Computed values

We ran SCAN+rVV10 on orthorhombic lanthanum yttrium aluminum carbide La₃Y₃Al₂C₂ (Fmmm) (remark: doubtful: it includes the strain energy of another functional's geometry) and found that its formation energy from the elements is -0.39 eV per atom.